First-principles data

Compound	Case	Functional	Remark	Bond length d(O-H) [Å]	Bond length d(O-Hf) [Å]	Length of the O-Ru bond to the adsorbed species [Å]
hydroxylated m-HfO2(-111) with terminal and bridging OH coverages of 2.3 and 2.3 nm⁻²	surface O atom (bonded to H and Hf, and to Ru of the adsorbate; 0.1 Å above the adsorbate-free surface's top heavy atom) beside the adsorbed product of the step Ru(dmbd)(CO)3 → Ru(dmbd)(CO)2* + CO (dmbd = 2,3-dimethylbutadiene), adsorbed at an areal density of 0.76/nm²	r²SCAN+rVV10	the product may have lower forms	0.96	2.10	2.23